Q: What does HSE12s give for TiAs (space group P-6m2) (-3% biaxial strain in the (0001) plane)?
A: The net magnetic moment is 0.46 μB/atom.